Computed values

monoclinic PtZrHfTeS5 [Cm, #8] / r2SCAN+rVV10 / E_form -1.25 eV/atom
KNaCd2Bi2 [P4mm] / HSE06 / theoretical band gap 0.00 eV
CrCuSi2Te6 [R3] / HSE06+D3(BJ) / net magnetization 0.16 μB per atom
tetragonal Ag2NaCl3 [I4/mmm, #139] / MS0 / theoretical lowest direct band-gap energy E_dir 3.094 eV
tetragonal CuNiY2C [P4/mmm, #123] / PBEsol / second-order elastic constant C33 297.8 GPa / second-order elastic constant C44 36.78 GPa / direction-averaged Drude plasma frequency 4.372 eV / ħω_p,ab 3.774 eV / c-axis Drude plasma frequency 5.373 eV / mean ρ_0 × λ over crystal directions 12.00 10⁻¹⁶ Ω m²
trigonal Al3P2As [P3m1, #156] / LDA / electron effective mass 0.31 mₑ
orthorhombic CaCs2Te2 [Ibam, #72] / PET-OMAD-S (machine-learned potential) (remark: without LO-TO splitting) / highest phonon wavenumber at q = 0 (without LO–TO splitting) 236 cm-1
orthorhombic ZnPdMg2 [Immm, #71] / HISS / DOS within ~0.4 eV of E_F 0.246 states/eV per atom
monoclinic Nb2SrO6 [C2/m, #12] / r2SCAN / mean nearest-neighbour (NN) distance of niobium for a coordination number of 6 2.027 Å
Nb2WB6 [R-3m] / r2SCAN / calculated density 8.847 g/cc / mean nearest-neighbour (NN) spacing 1.967 Å / unit cell dimension a 5.320 Å / cell length c 9.982 Å / mean distance between the niobium site and the 12 closest atoms 2.435 Å
Sn5GeSi3C [Cm], at 1 GPa / SG4 / atomic volume 24.0 Å^3/atom
cubic BiSnCu [F-43m, #216] / PET-OMAD-S (machine-learned potential) / lowest Γ-point phonon frequency excluding acoustic modes (imaginary reported as negative) 86.54 cm-1